DFT results

[HSE06 ΔSCF on r2SCAN+rVV10 geometries] pristine am-InGaZnO4 surface, C atom (bonded to 3 H and N; one of 8 alike) of intact adsorbed Ti(NMe2)4, areal coverage of 0.86 per square nanometer (remark: not checked against measurements; one small patch, and a learned potential made the glass; at best metastable, as a reacted form is lower): ΔBE(C 1s) vs. C bonded to 3 H and N in Ti(NMe2)4(g) = 0.34 eV
[rev-vdW-DF2] SiH2Cl2(ads) on Mo(111) (remark: this method missed its lab check on binding energies; some starts fell apart, so it may be short-lived): harmonic ΔG_ads at 200 °C, 10 Pa = -0.82 eV, harmonic ΔG_ads at 300 °C, 10 Pa = -0.57 eV, harmonic ΔG_ads at 400 °C, 10 Pa = -0.32 eV
[DFT (r2SCAN)] 4H-SiC (P63mc), O on C's site next to O on C's site, in its lowest form at each charge (remark: not checked against measurements): charge-state transition level (-/0) referenced to the VBM = 2.60 eV, pressure coefficient of ε(0/-1) − E_V = -1 meV/GPa, pressure coefficient of the (0/-1) transition level relative to the conduction band, as depth below the CBM = 4 meV/GPa
[r2SCAN+rVV10] HCHO on clean anatase TiO2(101), 0.86 intact molecules per nm²: length of the shortest adsorbate-to-surface O-Ti bond = 1.86 Å, length of the shortest adsorbate-to-surface C-O bond = 1.42 Å, largest change in C-O bond length on adsorption = 0.184 Å, largest change in C-H bond length on adsorption = -0.011 Å
[scalar-relativistic CCSD(T)] an isolated pair of neutral Ni and Ba atoms, lowest electronic state found, head-on collision, by centre-of-mass energy (remark: not checked against measurements): distance of closest approach at 1000 eV = 0.636 Å, distance of closest approach at 3000 eV = 0.4557 Å
[PBEsol ΔSCF on r2SCAN+rVV10 geometries] α-cristobalite SiO2(101) with 4.9 Q³ silanols/nm², C atom (in C12H29HfN3; bonded to 2 H, N and C; one of 5 alike) of the adsorbed product of the step O-Hf(NEt2)3* + H → O-Hf(NEt2)2(NEtCHMe)* + H2 (earlier: Hf(NEt2)4 binds at O-H and loses NEt2 as HNEt2), areal coverage of 0.61 per square nanometer (remark: not checked against measurements; the product may have lower forms): core-level C 1s binding-energy shift (relative to C bonded to 2 H, N and C in gaseous Hf(NEt2)4) = 0.13 eV
[DD-PBE0 on HSE06 geometries] c-silicon, Sb_Si–C_i center, charge 0, spin 1/2, about Cs symmetry, nucleus: Si with 4 Si at 2.34 to 2.36 Å, 5.69 Å from the atom with the most spin, mean of 2 alike (remark: the isotropic part lacks core polarization): ²⁹Si isotropic hyperfine coupling constant = -12.6 MHz, anisotropic part b of the silicon-29 hyperfine interaction (where A∥ = a + 2b) = -0.96 MHz
[r2SCAN+rVV10] polar Pca2₁ phase of HfO2 with 6.25 cat.% Gd and compensating vacancies on 1.56% of O sites, (001) film, equibiaxial strain -1%, one SQS realization, cell contents Hf30Gd2O63: cell volume normalized per cation site = 33.11 Å3, average anion off-centring along the polar direction, relative to the fluorite sites = 0.280 Å, in-plane film stress, averaged over the two in-plane directions (tensile > 0) = -4.8 GPa
[DFT (r2SCAN)] wurtzite Al0.75Sc0.25N co-doped with Ca (2.08% of cation sites) and Zr (2.08% of cation sites), σ = 0, single SQS configuration, Al34Sc12ZrCaN48: ε_⊥(0) relative to c at fixed strain = 9.38, ε_zz (static, z ∥ c) at constant strain = 12.44
[r2SCAN+rVV10//rev-vdW-DF2] reaction Ru(C6H6)(chd)* → Ru(cyclo[CCHCHCHCHCH])(chd)* + H* on Ru(10-15), chd: 1,3-cyclohexadiene (remark: the same calculation in rev-vdW-DF2 missed its lab check): activation energy from the adsorbed reactant = 0.24 eV, E_a,app (from the gas-phase reactant) = -4.44 eV
[hybrid DFT (HSE06)] monoclinic (P21/c) HfO2 with Er on 12.5% of the cation sites and compensating vacancies on 3.12% of the O sites, stress-free, one quasi-random Hf28Er4O62 cell (remark: not checked against measurements): direction-averaged optical permittivity = 4.16
[DFT (r2SCAN)] titanium monosilicide (TiSi) (Pnma, #62), freestanding 0.5-nm-thick (001)-oriented thin film, 8 layers of atoms, each face ending in silicon and titanium, cut 1.13 Å above the Si/Ti layer beneath (remark: not checked against measurements): energy per atom relative to the bulk crystal at 0 K = 0.714 eV per atom, excess energy per unit nominal surface area at 0 K = 1.94 J/m2
[r2SCAN+rVV10] AlEt3 adsorbed on bare monoclinic HfO2(-111), 0.76 intact molecules per nm²: net Bader charge of the adsorbate = 0.11 e, ΔE_vac on adsorption = -0.06 eV
[PBEsol on r2SCAN+rVV10 geometries] Al_Hf–V_O pair at the 180° (010) DW in polar o-phase Hf0.5Zr0.5O2 (Pca2_1), X_2^- mode changes sign across the DW, polar layers unshifted (locally Pbca), [001] layered cation ordering, q = +1, pair at (0, 0, 0) and (-0.25, -0.25, 0.25) in the nonpolar reference cell, O_3c site, 1 pair/53 Å² of DW, DW motion by O shifts across the cation plane (remark: not checked against measurements; uncorrected for its images' field, which can attract the wall): barrier to the wall stepping through the defect in the more favourable direction = 0.456 eV, domain-wall step barrier through the defect, harder direction = 0.467 eV, highest overall energy barrier for domain-wall motion past the defect in the easier direction = 0.983 eV, overall DW propagation barrier across the defect site (harder direction) = 1.018 eV
[DFT (r2SCAN)] amorphous multicomponent oxide with In, Ga and Zn cations in a mole ratio of 1:1:2, O atom (neighbours Ga at 1.82 Å (which has 4 O), Zn at 1.89 Å (3 O), In at 2.11 Å (6 O)), melt-quench model no. 4, without defects (remark: not checked against measurements; a learned potential made the glass): ΔE_B(O 1s, initial state) with respect to the pristine-film O average = -0.22 eV
[ωB97M-V//ωB97X-D3(BJ)] cleavage of free CHF2CHF2⁺ into CHF2CHF and F with the charge retained on the F fragment, parent molecule: 1,1,2,2-tetrafluoroethane (remark: not checked against measurements): dissociation energy at 0 K = 11.11 eV